[DD-r²SCAN] monoclinic HfO2 (space group P21/c), interstitial B, net spin 1 μB at charge -2 and 0 μB at charge -3, in a metastable form at charge -2 (remark: one charge is never the lowest (negative U); such values missed their lab check): vertical emission energy if radiative (electron capture at charge -2) = 0.61 eV, vertical photoionization energy (electron release from charge -3) = 2.49 eV
[DFT-r2SCAN] alpha-quartz SiO2, point defect C_i, M_tot = 0 μ_B at q = 0, M_tot = 1 μ_B at q = -1 (remark: such energies were too low in their lab check): vertical emission energy if radiative (electron capture at charge 0) = 0.26 eV, vertical photoionization energy (electron release from charge -1) = 4.02 eV, vertical emission energy if radiative (hole capture at charge -1) = 2.59 eV, vertical photoionization energy (hole release from charge 0) = 6.35 eV